Calculated properties

formula, case, method, remark, result
O-site N dopant in amorphous InGaZnO (In/Ga/Zn = 4/2/3), site mean, HSE06, "a learned potential made the glass; not checked against measurements, and a related check on crystals missed; a single hole may be bound too weakly", (+1/0) defect level below the bottom of the conduction band 0.76 eV; (0/-1) defect level below the bottom of the conduction band 0.71 eV; (+1/0) defect level above the top of the valence band 1.44 eV; (0/-1) defect level above the top of the valence band 1.49 eV
interstitial hydrogen in amorphous indium gallium zinc oxide (In:Ga:Zn = 1:3:2), "sample #4, 168 atoms", HSE06, a learned potential made the glass; not checked against measurements; the RPA puts such levels lower in energy, "conduction band minimum minus the (+1/-1) transition level from the lowest formation energy over sites in each charge state (only the hydride included for -1) -0.61 eV; trap depth below EC of the (+1/-1) level, with the energetically preferred site taken for each charge -0.22 eV"